GGA-PBEsol gives the neutral point defect O_{i} in Na2AgCl3 (space group #139) (relative to the pure elements, supercell of 30 atoms) a defect formation energy of 1.07 eV.

GGA-PBEsol gives the neutral point defect W_{Al} (site 1 of 2) in WAlN2 (space group #156) (relative to the pure elements, supercell of 32 atoms) a defect formation energy of 2.47 eV.

GGA-PBEsol gives the neutral point defect Va_{S} (next to 2 Mo and 1 Nb) in a sheet of NbW2Mo2S10 (relative to the pure elements, supercell of 30 atoms) a defect formation energy of 2.92 eV.

WC predicts that the neutral point defect Sb_{P} (site 3 of 3) in Al2B2P3Sb (space group #160) (relative to the pure elements, supercell of 32 atoms) (remark: doubtful: it includes the strain energy of another functional's geometry) has a defect formation energy of 0.59 eV.

HSE predicts that a neutral Sn-on-Se antisite (site 2 of 3) in Pb3SnSe4 (space group Pmn21) (32-atom cell, from the pure elements) (remark: doubtful: it includes the strain energy of another functional's geometry) has a defect formation energy of 2.66 eV.

PET-OMat-S (machine-learned potential) predicts that the neutral point defect Va_{Ni} in Ca2PtNiN (space group #123) (relative to the pure elements, supercell of 30 atoms) has a defect formation energy of 1.98 eV.

DFT-LDA predicts that a neutral As vacancy in AgGeAsO5 (space group C2/c) (32-atom cell, from the pure elements) (remark: doubtful: it includes the strain energy of another functional's geometry) has a defect formation energy of 6.62 eV.

PET-MAD-S 1.6 (machine-learned potential) predicts that the neutral point defect Se_{Pb} (next to 5 Se and 1 Te) in Pb6Sn2Se3Te5 (space group #38) (relative to the pure elements, supercell of 32 atoms) has a defect formation energy of 2.25 eV.